DFT results

NaMoSO in R3m, (11-20) surface, 4.6 Å film / AM05 (remark: doubtful: the cells may differ in a second way, such as a distortion that only some of them made, so their differences needn't come from the stated change) / density of states within about 0.2 eV of the Fermi level 0.466 states/eV per atom